formula  symmetry  system  functional  remark  result
InAl3As2Sb2  P-4m2  neutral As vacancy, 32-atom cell, from the pure elements  DFT-LDA  doubtful: it includes the strain energy of another functional's geometry  defect formation energy 3.32 eV
Ta5Nb3Ru  Imm2  -  BEEF-vdW  doubtful: it includes the strain energy of another functional's geometry  enthalpy of mixing ΔH_mix from the I4/mmm end members Ta8Ru and Nb8Ru 5.316 meV per atom
rhombohedral Ag1 F6 Pt1  R-3  O incorporated on the F sublattice (OF), 1-in-24 replacement  r2SCAN meta-GGA  -  average DOS within approximately ±0.4 eV of the Fermi level 0.626 states/eV per atom
tetragonal Fe4 Pt1  I4/m  Ga incorporated on the Pt sublattice (GaPt), 1-in-5 replacement  HSEsol  -  average DOS within approximately ±0.4 eV of the Fermi level 0.312 states/eV per atom; degree of spin polarisation around EF -31.49 %; total spin magnetic moment of the cell 61.19 μ_B; largest atomic spin magnetic moment 3.162 μ_B
monoclinic Al2 B1 Ga1 In1 Sb5  Cm  -  DFT (PBEsol)  doubtful: the gap is so narrow that the bands may be crossed or inverted  computed energy band gap 0.03 eV
rhombohedral As2 Ge1 Te4  R-3m  -  HSE03  -  computed largest energy gap near the Fermi level 0.385 eV; computed energy gap between occupied and unoccupied states 0.385 eV
monoclinic Ge7 Ni3 Pt5 Si1  Pm  As incorporated on the Ge sublattice (AsGe) (site 7 of 7), 1-in-21 replacement  HISS  -  average DOS within approximately ±0.4 eV of the Fermi level 0.214 states/eV per atom
triclinic C1 Cr1 N1 Ti1  P-1  neutral Ti vacancy (VTi) (next to 2 C and 4 N), 32-atom simulation cell  DFT (PBEsol)  -  average outward displacement of the defect's nearest neighbors 0.015 Å; maximum displacement of a host atom from its unrelaxed position 0.180 Å
rhombohedral Mg1 O6 Ti3(11-20) surface  R-3  7.7 Å thin film  DFT (PBEsol)  -  E_surf 1.35 J/m^2
Au6AgIn3  P21/m  -  TM  doubtful: it includes the strain energy of another functional's geometry  formation energy -0.09 eV atom⁻¹
monoclinic As2 In5 Sb3  Cm  -  DFT-LDA  doubtful: it includes the strain energy of another functional's geometry  formation energy -0.12 eV atom⁻¹
orthorhombic As1 F1 O1  Pna2_1  Sn incorporated on the As sublattice (SnAs), 1-in-8 replacement  HSE06+D3  doubtful: two programs disagree under rVV10  unit cell dimension a 6.204 Å; length of lattice vector b 7.543 Å
Rh2 Ti1  -  (010) thin film, approximately 12 Å thick, with Ta on the outermost Ti sites  DFT (PBEsol)  -  average distance from each atom to its closest neighbor 2.624 Å; vertical height h between the lowest and highest atoms 9.955 Å; distance from a substituted site to the nearest host atom in the film 2.587 Å
trigonal C2 N4 Ta3 W3  P3m1  -  HSE06 hybrid DFT  -  bulk modulus B 395 GPa
triclinic As2 Ga6 P1 Sb3  P1  Sn incorporated on the Sb sublattice (SnSb) (site 3 of 3), 1-in-6 replacement  HSE06 hybrid DFT  doubtful: it includes the strain energy of another functional's geometry  energy of substitution 0.91 eV
Mg2NiGa3  -  (010) film, about 8 Å thick (on the ordered crystal's own axes), with In for the outermost Mg  HSE06 hybrid DFT  -  computed energy band gap 0.00 eV